Calculated properties

| Formula | Symmetry | Functional | d_min(Al–first shell) [Å] | Longest Al bond length in the first coordination shell [Å] |
|---|---|---|---|---|
| monoclinic Ga3AlP3As | No. 8 | DFT (PBE) | 2.378 | 2.460 |
| monoclinic ScAlN2 | No. 12 | DFT (PBEsol) | 2.052 | 2.178 |
| monoclinic InGaAl2N4 | No. 8 | DFT (PBE) | 1.883 | 1.980 |
| monoclinic ScInAl2N4 | No. 10 | DFT (PBE) | 2.082 | 2.129 |
| monoclinic GaAl2N3 | No. 8 | DFT (PBEsol) | 1.889 | 1.908 |
| monoclinic AlCu | No. 11 | DFT (PBEsol) | 2.497 | 2.947 |
| monoclinic Ga5AlN3Sb3 | No. 6 | DFT (PBE) | 1.845 | 1.975 |
| monoclinic Co2CuAl3 | No. 12 | DFT (PBE) | 2.467 | 2.749 |